Formula  Symmetry  System  Theory  Remark  Result
Ti2TaZn6  P6/mmm  Mg substituting for Zn, 1 in 18  r2SCAN+SOC  -  density of electronic states g(E) within roughly 0.4 eV on either side of the Fermi level 0.614 states/eV per atom
Sc3Te4  No. 55  neutral vacant Te site (4-fold site), 28-atom cell  DFT-LDA  -  density of electronic states g(E) within roughly 0.4 eV on either side of the Fermi level 0.589 states/eV per atom
ScPtGa  No. 189  -  DFT (PBEsol)  -  enthalpy of formation -1.09 eV/atom
Ta5Cu4Ge4  P-1  Nb substituting for Ta (11-fold site), 1 in 10  PET-MAD-S 1.6 (machine-learned potential)  -  substitutional energy -0.28 eV
Cu2MoSe4  No. 111  atomically thin sheet, 2 layers  optPBE-vdW  -  computed energy band gap 0.92 eV
Hf5Ta2C7  No. 12  B substitutional on C (site 4 of 4), 1 in 21  r2SCAN meta-GGA  -  density of electronic states g(E) within roughly 0.4 eV on either side of the Fermi level 0.207 states/eV per atom
Mn3Cr8Si5  No. 221  -  DFT-LDA  doubtful: it includes the strain energy of another functional's geometry  enthalpy of formation -0.11 eV/atom
RbPS3  No. 71  (110) slab, 10.7 Å film  HSE06 hybrid DFT  -  computed energy band gap 3.10 eV